Co$_{6}$Fe$_{3}$Pr$_{2}$Si$_{9}$ (I4/mmm) | r²SCAN | ΔH$_{f}$ -0.51 eV/atom
BeLiN (Pmn2$_{1}$) | r²SCAN+rVV10 | calculated density 2.05 g/cc | formation energy ΔE$_{cp}$ relative to the most competing phases 5 meV atom⁻¹ | cohesive energy of the solid 4.45 eV/atom
Au$_{4}$Mg$_{5}$Sc (R-3m) | r²SCAN | net magnetic moment μ 0.00 μB per atom
MgV$_{2}$O$_{10}$P$_{2}$ (C2/m) | r²SCAN+U | computed band gap 2.12 eV
CaZr(BO$_{3}$)$_{2}$ (calcium zirconium borate) (P6$_{3}$/m) | r²SCAN | net magnetic moment μ 0.00 μB per atom
NiAs-type BiRh (P6$_{3}$/mmc) | r²SCAN | shear modulus 46 GPa | Young's modulus 124 GPa
RuBa$_{2}$Cl$_{6}$ (Fm-3m) | r²SCAN+rVV10 | ΔH$_{f}$ -2.22 eV/atom
KCl$_{7}$ (P2$_{1}$/m) | r²SCAN | V/N 30.2 Å^3/atom